According to AM05, tungstia (Pm-3m) has a bulk elastic modulus of 245 GPa. Experimentally, WO3 (P21/c) has a bulk modulus of 27 GPa.